(NH4)2(I2)I2 [C2/m] by DD-RSH-CAM with spin-orbit coupling => calculated energy band gap 3.45 eV
CsRbLu2O4 [Pnma] by DD-RSH-CAM with spin-orbit coupling => calculated energy band gap 6.09 eV
Ni5Zr3Te6 [P31m] by r²SCAN+rVV10 => calculated energy band gap 0.00 eV
GeSiF8 [P-43m] by hybrid DFT (HSE06) => calculated energy band gap 8.84 eV
CoF4 [P-1] by r²SCAN+U => calculated energy band gap 0.46 eV
CsLuO2 [P63/mmc] by r²SCAN+rVV10 => calculated energy band gap 2.98 eV
GeSi3O8 [P-4] by DFT (PBE) => calculated energy band gap 5.03 eV
CrHf2CN2 [P-3m1] by DFT (r2SCAN) => calculated energy band gap 0.00 eV
Li4Fe2Zr2O9 [Pmma] by r²SCAN+U => calculated energy band gap 2.59 eV
SrZnCl4 [I41/a] by hybrid DFT (HSE06) => calculated energy band gap 6.06 eV
Zr2Br3Cl [P-6m2] by hybrid DFT (HSE06) => calculated energy band gap 1.04 eV
rhombohedral CsPbF3 by hybrid DFT (HSE06) => calculated energy band gap 4.76 eV
elpasolite Cs2KBiF6 by G0W0 with spin-orbit coupling => calculated energy band gap 7.27 eV
Ba2AgBi [Fm-3m] by hybrid DFT (HSE06) => calculated energy band gap 0.32 eV
beta-K2Te2 [P63/mmc] by hybrid DFT (HSE06) => calculated energy band gap 1.45 eV
Mg2In2Pb [I4/mmm] by DFT (r2SCAN) => calculated energy band gap 0.00 eV